Simulation summary

At the PET-MAD-S 1.6 (machine-learned potential) level, ordered Sn0.125Si0.875 (I-42m) shows a shear modulus (VRH average) of 48.20 GPa, a Young's modulus (Voigt–Reuss–Hill average) of 120.2 GPa, a C11 of 126.6 GPa, a C12 of 55.66 GPa, a C13 of 55.79 GPa and a C33 of 125.8 GPa. At the GFN1-xTB (tight binding) level, B5P4Sb (Imm2) shows a shear modulus (VRH average) of 121.7 GPa, a Young's modulus (Voigt–Reuss–Hill average) of 288.5 GPa, a Poisson's ratio (Voigt–Reuss–Hill average) of 0.185, a Vickers hardness (empirical model) of 18.38 GPa, a polycrystalline longitudinal sound velocity of 8.983 km s⁻¹ and a transverse sound velocity vt of the polycrystalline aggregate of 5.583 km s⁻¹. According to PET-OMAD-S (machine-learned potential), CdZnTe2 (P3m1) has a shear modulus (VRH average) of 17.27 GPa, a Young's modulus (Voigt–Reuss–Hill average) of 45.68 GPa, a C11 of 64.53 GPa, a C12 of 33.58 GPa, a C13 of 26.45 GPa and a C33 of 85.59 GPa. According to PET-OMat-S (machine-learned potential), ordered Sc0.6In0.4N (R-3m) has a shear modulus (VRH average) of 103.4 GPa, a Young's modulus (Voigt–Reuss–Hill average) of 259.8 GPa, a C11 of 350.8 GPa, a C12 of 104.0 GPa, a C13 of 89.10 GPa and a C33 of 332.6 GPa. At the PET-OMAD-S (machine-learned potential) level, GaInPSb (P3m1) (constrained to the InGaAsSb lattice) shows a shear modulus (VRH average) of 26.15 GPa, a Young's modulus (Voigt–Reuss–Hill average) of 65.03 GPa, a C11 of 78.98 GPa, a C12 of 28.22 GPa, a C13 of 18.66 GPa and a C33 of 91.46 GPa. At the PET-OMat-S (machine-learned potential) level, Ta2NbP3 (P-62m) shows a shear modulus (VRH average) of 37.69 GPa, a Young's modulus (Voigt–Reuss–Hill average) of 104.7 GPa, a C11 of 181.9 GPa, a C12 of 150.2 GPa, a C13 of 122.5 GPa and a C33 of 264.8 GPa. At the DFT-PBEsol level, Sc2LaN3 (P-3m1) shows a shear modulus (VRH average) of 109.0 GPa, a Young's modulus (Voigt–Reuss–Hill average) of 269.5 GPa, a C11 of 289.8 GPa, a C12 of 95.34 GPa, a C13 of 99.36 GPa and a C33 of 374.0 GPa. According to MACE-MPA-0 (machine-learned potential), CoZnTe2 (R-3m) has a shear modulus (VRH average) of 24.62 GPa, a Young's modulus (Voigt–Reuss–Hill average) of 65.08 GPa, a C11 of 102.0 GPa, a C12 of 40.05 GPa, a C13 of 46.24 GPa and a C33 of 80.17 GPa. At the PET-OMAD-S (machine-learned potential) level, In6AlSb7 (I-4m2) shows a shear modulus (VRH average) of 21.53 GPa, a Young's modulus (Voigt–Reuss–Hill average) of 55.70 GPa, a C11 of 77.43 GPa, a C12 of 19.64 GPa, a C13 of 36.46 GPa and a C33 of 64.71 GPa. When SnSe (Pnma) is measured, the shear modulus is 9.7 GPa (ultrasonic pulse echo). When SnSe (α, Pnma) is measured, the Young's modulus is 39 GPa and the Poisson's ratio is 0.22. At the PW91 level, rock-salt SnSe (Fm-3m) shows a shear modulus (VRH average) of 28.96 GPa, a Young's modulus (Voigt–Reuss–Hill average) of 72.68 GPa, a C11 of 125.1 GPa, a C12 of 11.58 GPa, a C44 of 17.80 GPa and a Poisson's ratio (Voigt–Reuss–Hill average) of 0.255. According to DFT-PBEsol, Ge2SnN4 (Cc) has a shear modulus (VRH average) of 68.63 GPa, a Young's modulus (Voigt–Reuss–Hill average) of 176.5 GPa, a Poisson's ratio (Voigt–Reuss–Hill average) of 0.286, a Vickers hardness (empirical model) of 10.36 GPa and a polycrystalline longitudinal sound velocity of 6.125 km s⁻¹. At the PET-MAD-S 1.6 (machine-learned potential) level, ZrHfGeSiO8 (P-1) shows a shear modulus (VRH average) of 132.0 GPa, a Young's modulus (Voigt–Reuss–Hill average) of 335.2 GPa, a Poisson's ratio (Voigt–Reuss–Hill average) of 0.270, a polycrystalline longitudinal sound velocity of 8.014 km s⁻¹, a transverse sound velocity vt of the polycrystalline aggregate of 4.500 km s⁻¹ and a ΘD (elastic) of 679.1 K. At the PET-OMat-S (machine-learned potential) level, Al10CoW (R-3) shows a shear modulus (VRH average) of 60.41 GPa, a Young's modulus (Voigt–Reuss–Hill average) of 154.3 GPa, a C11 of 186.8 GPa, a C12 of 64.80 GPa, a C13 of 77.38 GPa and a C33 of 232.9 GPa. Experimentally, AlGdO3 (perovskite, Pnma) has a shear modulus of 120 GPa (isotropic aggregate value). According to SevenNet-0 (machine-learned potential), AlGdO3 (P3m1) has a shear modulus (VRH average) of 24.11 GPa, a Young's modulus (Voigt–Reuss–Hill average) of 61.75 GPa, a C11 of 183.7 GPa, a C12 of 95.18 GPa, a C13 of 29.09 GPa and a C33 of 18.05 GPa. At the PET-OMat-S (machine-learned potential) level, HfNbO4 (P21) shows a shear modulus (VRH average) of 87.03 GPa, a Young's modulus (Voigt–Reuss–Hill average) of 228.5 GPa, a Poisson's ratio (Voigt–Reuss–Hill average) of 0.313, a polycrystalline longitudinal sound velocity of 6.299 km s⁻¹, a transverse sound velocity vt of the polycrystalline aggregate of 3.286 km s⁻¹ and a ΘD (elastic) of 484.7 K. At the DFT-r2SCAN level, ordered SnTe1.5Se0.5 (R-3m) shows a shear modulus (VRH average) of 11.68 GPa, a Young's modulus (Voigt–Reuss–Hill average) of 30.68 GPa, a C11 of 44.49 GPa, a C12 of 25.82 GPa, a C13 of 14.04 GPa and a C33 of 50.37 GPa.